[ωB97M-V//ωB97X-D3(BJ)] splitting of gaseous MnF⁻ into a neutral manganese atom and a singly charged fluorine anion (remark: not checked against measurements): dissociation energy at 0 K = 2.40 eV